At the HSE06 level, the complex formed by tin on the hafnium site and lanthanum on the hafnium site (Sn$_{\mathrm{Hf}}$–La$_{\mathrm{Hf}}$) in baddeleyite-type HfO$_2$ (charge 0, spin 1/2, about C1 symmetry, nucleus: Hf with 7 O at 2.03 to 2.21 Å, 2.18 Å from the atom with the most spin) shows an atomic spin population (Voronoi partitioning) of -0.006 electrons, a p-orbital spin population in the atom's PAW sphere of -0.001 electrons and an integrated d spin density inside the atomic PAW sphere of -0.006 electrons.